[optB86b-vdW] WS2 with 4 layers in the bottom-to-top sequence AbA, CaC, AcA, CbC, sites labeled bottom to top, uppercase for anions and lowercase for cations (remark: not checked against measurements): valence band maximum relative to the vacuum above = -5.402 eV, conduction band minimum relative to the vacuum above = -4.255 eV